Computed values

| Crystal | System | Theory | Remark | lg θeq for molecular adsorption at 250 °C, with no reactions considered |
|---|---|---|---|---|
| amorphous SiO2 with 4.1 OH per nm² | bis(ethylcyclopentadienyl)ruthenium adsorbed on a full inhibitor layer of benzotriazole (bound by benzotriazole + OH* → C6H4N3* + H2O; 2.1 per nm²), 1.45 nm² cell, gas at 10 Pa | transition-state theory on r²SCAN+rVV10 | not checked against measurements; one patch of a glass that a learned potential made; the slab has a lower form; with estimated vibrations | -5.1 |